First-principles data

When the reaction N2H4(g) → NH2* + NH2* (dissociative adsorption; NH2 goes to the In adatom and NH2 to the N rest atom) at an adatom and the nearest rest atom (bare In and bare N) on clean InN(000-1)-2×2 with In adatoms (1.30 nm² cell) is calculated with HSE06-D3(BJ)//r²SCAN+rVV10 (remark: not checked against measurements), the adsorption energy before reaction (negative if bound) is -1.54 eV and the reaction energy (from the separated reactants to the product) is -2.55 eV.
We ran rev-vdW-DF2//r²SCAN+rVV10 on the reaction AlCH3(g) + H* → AlH(CH3)* (insertion in a surface bond) at a surface Si atom on H-terminated 4H-SiC(11-20) (1.07 nm² cell) (remark: not checked against measurements) and found that its adsorption energy before reaction (negative if bound) is -0.43 eV and its reaction energy (from the separated reactants to the product) is -1.11 eV.
When the ligand transfer F* + SiBr4 → Br* + SiFBr3, which hands Br to a top Sc atom (originally bonded to 5 F) on ScF3(100) surface at its five-coordinated site (1.62 nm² cell) is calculated with HSE06-D3(BJ)//r²SCAN+rVV10 (remark: not checked against measurements), the adsorption energy before reaction (negative if bound) is -0.69 eV, the reaction energy (from the separated reactants to the separated products) is -0.48 eV, the reaction energy (from the separated reactants to the adsorbed products, before desorption) is -0.95 eV and the desorption energy of the gaseous product is 0.47 eV.
We ran ωB97M-V//r²SCAN+rVV10 on the ligand transfer F* + B(CH3)3 → CH3* + BF(CH3)2, which hands CH3 to a top Si atom (originally bonded to 3 O and 1 F) on α-cristobalite SiO2(101) with 4.9 F per nm² (1.63 nm² cell) (remark: not checked against measurements) and found that its adsorption energy before reaction (negative if bound) is -0.33 eV, its reaction energy (from the separated reactants to the separated products) is -0.26 eV, its reaction energy (from the separated reactants to the adsorbed products, before desorption) is -0.62 eV and its desorption energy of the gaseous product is 0.36 eV.
When the reaction O-H* + SiH3(NiPr2) → O-SiH3* + HNiPr2 (first ligand exchange) on GaAs(110) with OH on every surface Ga and H on every surface As, one per atom (1.35 nm² cell) is calculated with ωB97M-V//r²SCAN+rVV10 (remark: not checked against measurements), the adsorption energy before reaction (negative if bound) is -0.70 eV, the reaction energy (from the separated reactants to the separated products) is -0.82 eV, the reaction energy (from the separated reactants to the adsorbed products, before desorption) is -1.34 eV and the desorption energy of the gaseous product is 0.52 eV.
We ran rev-vdW-DF2//r²SCAN+rVV10 on the reaction Si3H8(g) → Si3H7* + H* (dissociative adsorption) at the two atoms of one dimer (bare Ge and bare Ge) on clean Ge(001)-(2×1) (2.56 nm² cell) (remark: not checked against measurements) and found that its adsorption energy before reaction (negative if bound) is -0.63 eV and its reaction energy (from the separated reactants to the product) is -1.53 eV.
When the reaction AlMe2Cl → AlMeCl* + Me* (dissociative adsorption) on bare (-111) surface of monoclinic HfO2 (1.31 nm² cell) is calculated with rev-vdW-DF2//r²SCAN+rVV10 (remark: not checked against measurements), the adsorption energy before reaction (negative if bound) is -2.58 eV and the reaction energy (from the separated reactants to the product, at the best site found) is -2.18 eV.
When the etch step (*N)2(*NH)SiBr + HF(g) → (*N)2SiBrF···*NH2 (HF adding across the Si-N back bond (to *NH)) on β-Si3N4(0001) with NH2 and NH coverages of 6.0 and 6.0 nm⁻² (1.50 nm² cell) is calculated with HSE06-D3(BJ)//r²SCAN+rVV10 (remark: not checked against measurements), the adsorption energy before reaction (negative if bound) is -0.76 eV.
We ran RPBE//r²SCAN+rVV10 on the reaction O-Y(MeCp)2* + H2O → O-Y(MeCp)(OH)* + MeCpH (co-reactant's ligand exchange; following O-H* + Y(MeCp)3 → O-Y(MeCp)2* + MeCpH; the grafted Y is bonded to one O and one OH of the surface) on hydroxylated bixbyite Y2O3(111), OH_br density = 3.1 nm⁻² (br = bridging) (1.94 nm² cell) (remark: not checked against measurements) and found that its adsorption energy before reaction (negative if bound) is -0.49 eV, its reaction energy (from the separated reactants to the separated products) is -0.50 eV, its reaction energy (from the separated reactants to the separated products, at the best site found) is -1.02 eV, its reaction energy (from the separated reactants to the adsorbed products, before desorption) is 0.02 eV and its desorption energy of the gaseous product is -0.53 eV.
When the reaction Cl(g) + H* → HCl(g) (abstraction by a radical) at a surface C atom on H-terminated 4H-SiC(000-1) (0.98 nm² cell) is calculated with r²SCAN+rVV10 (remark: not checked against measurements; a state is metallic, and so sensitive to the k-mesh; the surface has already gained unpaired spins), the adsorption energy before reaction (negative if bound) is -1.05 eV.
We ran rev-vdW-DF2//r²SCAN+rVV10 on the etch step NF3(g) → F (on 2 Zr) + NF2 (near the surface, with no covalent bond to it) (NF3 breaking its N-F bond) on m-ZrO2(001), clean surface (1.07 nm² cell) (remark: not checked against measurements; the surface is metastable, as it has a lower form) and found that its adsorption energy before reaction (negative if bound) is -0.31 eV and its reaction energy (from the separated reactants to the product) is -0.58 eV.
We ran RPBE//r²SCAN+rVV10 on the reaction O-H* + AlMe2Cl → O-AlMe2* + HCl (first ligand exchange) on hydroxylated α-Al2O3(0001) surface with 15.3 nm⁻² of bridging OH (1.37 nm² cell) (remark: not checked against measurements) and found that its adsorption energy before reaction (negative if bound) is -0.65 eV, its reaction energy (from the separated reactants to the separated products) is 0.51 eV, its reaction energy (from the separated reactants to the separated products, at the best site found) is 0.15 eV, its reaction energy (from the separated reactants to the adsorbed products, before desorption) is 0.40 eV and its desorption energy of the gaseous product is 0.11 eV.
When the reaction GeH3SiH3(g) → GeH3* + SiH3* (dissociative adsorption; GeH3 goes to the Si adatom and SiH3 to the Si rest atom) at an adatom and the nearest rest atom (bare Si and bare Si) on 2×2 adatom structure of clean Si(111) (1.54 nm² cell) is calculated with r²SCAN+rVV10 (remark: not checked against measurements), the adsorption energy before reaction (negative if bound) is -0.37 eV and the reaction energy (from the separated reactants to the product) is -2.17 eV.
When the ligand transfer F* + HI → I* + HF, which hands I to a top Al atom (originally bonded to 4 F and 2 O) on amorphous-state AlOF (1.39 nm² cell) is calculated with HSE06-D3(BJ)//r²SCAN+rVV10 (remark: not checked against measurements; one site of one small amorphous model; the starting site has a lower form), the adsorption energy before reaction (negative if bound) is -0.77 eV, the reaction energy (from the separated reactants to the separated products) is 0.25 eV, the reaction energy (from the separated reactants to the adsorbed products, before desorption) is 0.23 eV and the desorption energy of the gaseous product is 0.02 eV.
When the ligand transfer F* + Zn(C2H5)2 → C2H5* + ZnF(C2H5), which hands C2H5 to a top La atom (originally bonded to 9 F) on LaF3(0001) slab (1.33 nm² cell) is calculated with ωB97M-V//r²SCAN+rVV10 (remark: not checked against measurements), the adsorption energy before reaction (negative if bound) is -0.80 eV, the reaction energy (from the separated reactants to the separated products) is 1.78 eV, the reaction energy (from the separated reactants to the adsorbed products, before desorption) is 0.84 eV and the desorption energy of the gaseous product is 0.94 eV.
We ran r²SCAN+rVV10 on the etch step Br2(g) → Br (on 1 S) + Br (on 2 Zn) (Br2 breaking its Br-Br bond) on bare zinc-blende ZnS(110) (1.22 nm² cell) (remark: not checked against measurements) and found that its adsorption energy before reaction (negative if bound) is -0.87 eV and its reaction energy (from the separated reactants to the product) is -0.47 eV.
We ran HSE06-D3(BJ)//r²SCAN+rVV10 on the reaction O-H* + W(NtBu)2(NMe2)2 → O-W(NtBu)2(NMe2)* + HNMe2 (first ligand exchange) on amorphous InGaZnO4 surface with 6.9 OH groups per square nanometer (1.16 nm² cell) (remark: not checked against measurements; one patch of a glass that a learned potential made) and found that its adsorption energy before reaction (negative if bound) is -1.48 eV, its reaction energy (from the separated reactants to the separated products) is -1.49 eV, its reaction energy (from the separated reactants to the separated products, at the best site found) is -1.63 eV, its reaction energy (from the separated reactants to the adsorbed products, before desorption) is -2.00 eV and its desorption energy of the gaseous product is 0.51 eV.
When the ligand transfer F* + Hacac → acac* + HF, which hands acac to the added Ga atom (originally bonded to 6 F) on GaF3(01-12) slab with one more GaF3 unit (2.01 nm² cell) is calculated with HSE06-D3(BJ)//r²SCAN+rVV10 (remark: not checked against measurements), the adsorption energy before reaction (negative if bound) is -1.98 eV, the reaction energy (from the separated reactants to the adsorbed products, before desorption) is -0.87 eV and the reaction energy (from the separated reactants to the separated products, in the surface's lowest form found) is -0.75 eV.
When the reaction AsH3(g) → AsH2* + H* (dissociative adsorption) at the two atoms of one dimer (bare As and bare As) on clean c(4×4)β-reconstructed AlAs(001) surface (the dimer is the middle one of its block, 1.28 nm² cell) is calculated with rev-vdW-DF2//r²SCAN+rVV10 (remark: not checked against measurements), the adsorption energy before reaction (negative if bound) is -0.24 eV.
We ran HSE06-D3(BJ)//r²SCAN+rVV10 on the etch step (*Ge)(*Si)(*SiH)GeH + HF(g) → (*Ge)(*SiH)GeHF + *SiH (HF breaking the Ge-Si back bond) on (2×1) Si0.5Ge0.5(100) with one hydrogen atom chemisorbed on each atom of the surface dimers (at the Ge that starts bonded to H at 1.54, Si at 2.40, Si at 2.46 and Ge at 2.44 Å, whose 2.40 Å bond breaks, 1.22 nm² cell) (remark: not checked against measurements; one random arrangement of the alloy) and found that its adsorption energy before reaction (negative if bound) is -0.19 eV and its reaction energy (from the separated reactants to the product) is 0.41 eV.
We ran HSE06-D3(BJ)//r²SCAN+rVV10 on the reaction O-AlEt2* + H2O → O-AlEt(OH)* + C2H6 (co-reactant's ligand exchange; following O-H* + AlEt3 → O-AlEt2* + C2H6; the grafted Al is bonded to one O and one OH of the surface) on hydroxylated hexagonal-phase La2O3 (0001) (OH coverage = 10.0 nm⁻²) (1.20 nm² cell) (remark: not checked against measurements) and found that its adsorption energy before reaction (negative if bound) is -0.73 eV, its reaction energy (from the separated reactants to the separated products) is -1.20 eV, its reaction energy (from the separated reactants to the separated products, at the best site found) is -1.84 eV, its reaction energy (from the separated reactants to the adsorbed products, before desorption) is -1.62 eV and its desorption energy of the gaseous product is 0.42 eV.
When the etch step SF6(g) → F (on 1 Ga) + SF5 (on 1 N) (SF6 breaking its S-F bond) on pristine GaN(10-10) (0.99 nm² cell) is calculated with rev-vdW-DF2//r²SCAN+rVV10 (remark: not checked against measurements), the adsorption energy before reaction (negative if bound) is -0.23 eV and the reaction energy (from the separated reactants to the product) is -2.09 eV.
When the ligand transfer F* + AlCl(CH3)2 → Cl* + AlF(CH3)2, which hands Cl to a top In atom (originally bonded to 6 F; already with 2 Cl in place of as many F) on InF3(01-12) slab (1.17 nm² cell) is calculated with HSE06-D3(BJ)//r²SCAN+rVV10 (remark: not checked against measurements), the adsorption energy before reaction (negative if bound) is -2.20 eV.
When the ligand transfer Cl* + BBr3 → Br* + BClBr2, which hands Br to a top Ni atom (originally bonded to 5 Cl) on NiCl2(10-14) (1.44 nm² cell) is calculated with r²SCAN+rVV10 (remark: not checked against measurements), the adsorption energy before reaction (negative if bound) is -0.90 eV, the reaction energy (from the separated reactants to the separated products) is -0.25 eV, the reaction energy (from the separated reactants to the adsorbed products, before desorption) is -0.75 eV and the desorption energy of the gaseous product is 0.50 eV.